Computed values

* A-type La₂O₃, O–O complex (Oᵢ–Oᵢ), charge -1, spin 1/2, about C1 symmetry, nucleus: La with 7 O at 2.34 to 2.75 Å, 4.83 Å from the atom with the most spin: r2SCAN on HSE06 geometries (remark: this charge is never the stable one; the isotropic part lacks core polarization) isotropic ¹³⁹La hyperfine coupling a 41.7 MHz, axial ¹³⁹La hyperfine coupling b (A∥ = a + 2b) 7.85 MHz